Computed values

DFT-r2SCAN run on C4MoTi2Zr2 (space group Cm, No. 8) finished: density of states within about 0.2 eV of the Fermi energy = 0.428 states/eV per atom
DFT-PBEsol run on BN3Zr4 (space group Pm-3m, No. 221), under 4 GPa pressure finished: density of states within about 0.2 eV of the Fermi energy = 0.309 states/eV per atom
vdW-DF-cx run on MnNi6Cu (space group P4/mmm) (remark: doubtful: it includes the strain energy of another functional's geometry) finished: enthalpy of formation = 0.0 eV atom⁻¹
DFT-PBEsol run on GaGeKO4 (space group I-4, No. 82) finished: ρ = 3.656 g cm⁻³, average nearest-neighbor distance ⟨d_NN⟩ = 1.904 Å, lattice constant a = 5.483 Å, cell parameter along the c axis = 7.418 Å, mean distance d_avg of the 4 nearest atoms from the K site = 2.678 Å
DFT-r2SCAN run on Na2Se4SnZn (space group Fmm2, No. 42) finished: enthalpy of formation = -0.9 eV atom⁻¹
MACE-MPA-0 (machine-learned potential) run on Ag2Ta5V (space group P-4m2, No. 115) (remark: without LO-TO splitting) finished: highest Γ-point phonon frequency = 121 cm⁻¹
MS-B86bl run on Hf10In6N (space group P-31m, No. 162) (remark: doubtful: it includes the strain energy of another functional's geometry) finished: enthalpy of formation = -0.4 eV atom⁻¹
DFT-PBEsol run on Pb3SSeTe (space group C2/m, No. 12), (100) biaxial strain, ε = +2.4% (remark: doubtful: the gap is so narrow that the bands may be crossed or inverted) finished: theoretical energy band gap = 0.1 eV
EV93 run on Al6SSe5 (space group P3m1, No. 156) finished: directionally averaged hole effective mass (harmonic mean) = 0.692 m₀
DFT-r2SCAN run on L12 PdCu3 (space group Pm-3m) finished: B_0 = 169 GPa
PBE+U run on Sr3CoVO6 (space group R-3c) finished: largest local magnetic moment (spin contribution) = 2.680 Bohr magnetons
DD-RSH-CAM+SOC run on CH6N3O4Re (space group P-1, No. 2), under 6 GPa pressure finished: theoretical min. direct gap = 5.965 eV, 50th-percentile optical transition energy = 11.36 eV